First-principles data

## 3C-SiC, La_Si defect, q = -1, without phonon-carrier scattering
r²SCAN + T-matrix and Boltzmann transport results
remark: this method missed its lab check on dopants that give free carriers; the defect's scattering is probably a little low; may not be converged in the phonon mesh
threshold defect concentration (lowering the lattice thermal conductivity at 300 K by 10%): 2.1e+18 cm⁻³
threshold defect concentration (lowering the lattice thermal conductivity at 300 K by 50%): 3.9e+19 cm⁻³